Computed values

Crystal	Space group	Method	Result
BaTiGeSi2O9	Ama2	r²SCAN	magnetic moment per atom 0.00 μ_B/atom
CaSnF6	R-3	r2SCAN+U, scaled to measurement	r2SCAN+U-derived photon energy of Mn(II) emission 2.28 eV